Computed values

Ba<sub>2</sub>Mg<sub>6</sub>ZnAl [R-3m] by r²SCAN => nearest neighbours (Mg–Zn) 2.62 Å, nearest neighbours (Mg–Al) 2.85 Å, nearest neighbours (Ba–Mg) 3.79 Å
Zn<sub>2</sub>InGa<sub>2</sub> [I4/mmm] by r²SCAN => nearest neighbours (Zn–Zn) 2.45 Å, nearest neighbours (Zn–Ga) 2.63 Å, nearest neighbours (Zn–In) 3.05 Å
VNiCuZn [P4mm] by r²SCAN => nearest neighbours (Ni–Zn) 2.51 Å, nearest neighbours (V–Ni) 2.54 Å, nearest neighbours (Cu–Zn) 2.58 Å
KBSe<sub>2</sub> [R-3c] by r2SCAN+rVV10 => nearest neighbours (B–Se) 1.91 Å, nearest neighbours (K–Se) 3.32 Å
CrIrF<sub>6</sub> [R-3] by r2SCAN+U => nearest neighbours (Cr–F) 1.92 Å, nearest neighbours (Ir–F) 2.01 Å
CaPd<sub>4</sub>P<sub>2</sub> [Cmmm] by r²SCAN => nearest neighbours (P–P) 2.20 Å, nearest neighbours (Pd–P) 2.37 Å, nearest neighbours (Ca–Pd) 3.04 Å
UVP [Pnma] by r²SCAN => nearest neighbours (V–P) 2.42 Å, nearest neighbours (U–U) 2.60 Å
ZrCu<sub>3</sub>Zn<sub>9</sub> [C2/m] by r²SCAN => nearest neighbours (Cu–Cu) 2.44 Å, nearest neighbours (Cu–Zn) 2.44 Å, nearest neighbours (Zr–Zn) 2.98 Å
Ba<sub>5</sub>BiAt<sub>5</sub> [C2/m] by r2SCAN+rVV10 => nearest neighbours (Ba–Bi) 3.37 Å, nearest neighbours (Ba–At) 3.52 Å
AcGaF<sub>6</sub> [R-3m] by r²SCAN => nearest neighbours (Ga–F) 1.88 Å, nearest neighbours (Ac–F) 2.65 Å
Ca2AgAl4Si3 [P-4m2] by r²SCAN => nearest neighbours (Al–Si) 2.48 Å, nearest neighbours (Ag–Al) 2.56 Å, nearest neighbours (Ca–Al) 3.30 Å
CoPtZn<sub>2</sub> [P4/mmm] by r²SCAN => nearest neighbours (Co–Zn) 2.63 Å, nearest neighbours (Pt–Zn) 2.63 Å
Ca<sub>2</sub>Ir<sub>2</sub>Sn<sub>2</sub>B [C2/m] by r²SCAN => nearest neighbours (Ir–B) 1.91 Å, nearest neighbours (Ir–Sn) 2.62 Å, nearest neighbours (Ca–B) 2.83 Å
C<sub>16</sub>H<sub>12</sub>O<sub>9</sub> [P-1] by r2SCAN+rVV10 => nearest neighbours (H–O) 0.98 Å, nearest neighbours (C–H) 1.08 Å, nearest neighbours (C–O) 1.22 Å, nearest neighbours (C–C) 1.38 Å
HfSe2S [P21/m] by r2SCAN+rVV10 => nearest neighbours (Se–Se) 2.35 Å, nearest neighbours (Hf–S) 2.58 Å
Cs<sub>2</sub>TlBiBr<sub>6</sub> [P2<sub>1</sub>/c] by r2SCAN+rVV10 => nearest neighbours (Bi–Br) 2.86 Å, nearest neighbours (Tl–Br) 3.16 Å, nearest neighbours (Cs–Br) 3.60 Å
Dy<sub>2</sub>Te<sub>4</sub>O<sub>11</sub> [C2/c] by r²SCAN => nearest neighbours (Te–O) 1.84 Å, nearest neighbours (Dy–O) 2.25 Å
CaLa2P [R-3m] by r2SCAN+rVV10 => nearest neighbours (La–P) 2.91 Å, nearest neighbours (Ca–La) 4.02 Å
ScCo<sub>2</sub>Al [Fm-3m] by r²SCAN => nearest neighbours (Co–Al) 2.58 Å, nearest neighbours (Sc–Co) 2.58 Å
RbBa<sub>2</sub>TaO<sub>5</sub> [Immm] by r²SCAN => nearest neighbours (Ta–O) 2.00 Å, nearest neighbours (Ba–O) 2.65 Å, nearest neighbours (Rb–O) 3.15 Å
V2C [Pnma] by r²SCAN => nearest neighbours (V–C) 1.99 Å
La3C2I3 [C2221] by r2SCAN+rVV10 => nearest neighbours (C–C) 1.39 Å, nearest neighbours (La–C) 2.36 Å, nearest neighbours (La–I) 3.25 Å
MgRh<sub>2</sub>Zn<sub>3</sub> [P2<sub>1</sub>/m] by r²SCAN => nearest neighbours (Rh–Zn) 2.54 Å, nearest neighbours (Mg–Zn) 2.63 Å, nearest neighbours (Zn–Zn) 2.65 Å
tin(II) metaphosphate (SnP<sub>2</sub>O<sub>6</sub>) [Pbca] by r2SCAN+rVV10 => nearest neighbours (P–O) 1.49 Å, nearest neighbours (Sn–O) 2.16 Å
Ba<sub>2</sub>LaUO<sub>6</sub> [I4/m] by r2SCAN+U => nearest neighbours (U–O) 2.16 Å, nearest neighbours (La–O) 2.37 Å, nearest neighbours (Ba–O) 2.79 Å
Rb₃Ag₂RhCl₉ [P3̄m1] by r2SCAN+rVV10 => nearest neighbours (Rh–Cl) 2.36 Å, nearest neighbours (Ag–Cl) 2.52 Å, nearest neighbours (Rb–Cl) 3.52 Å
CaPd<sub>6</sub>Sn [P-6m2] by r²SCAN => nearest neighbours (Pd–Pd) 2.79 Å, nearest neighbours (Pd–Sn) 2.84 Å, nearest neighbours (Ca–Pd) 2.87 Å
Zr3Ir2Cu [Cmmm] by r²SCAN => nearest neighbours (Zr–Cu) 2.76 Å, nearest neighbours (Zr–Ir) 2.82 Å
Ag3NpF8 [I4/mmm] by r2SCAN+U => nearest neighbours (Np–F) 2.26 Å, nearest neighbours (Ag–F) 2.46 Å
KPu<sub>2</sub>Cl<sub>7</sub> [Cmmm] by r2SCAN+rVV10 => nearest neighbours (Pu–Cl) 2.70 Å, nearest neighbours (K–Cl) 3.66 Å
cebaite Ba<sub>3</sub>Ce<sub>2</sub>(CO<sub>3</sub>)<sub>5</sub>F<sub>2</sub> by r2SCAN+U => nearest neighbours (C–O) 1.28 Å, nearest neighbours (Ce–F) 2.37 Å, nearest neighbours (Ba–O) 2.68 Å
Ti<sub>3</sub>VIn<sub>2</sub> [P-3m1] by r²SCAN => nearest neighbours (Ti–In) 2.77 Å, nearest neighbours (Ti–V) 2.86 Å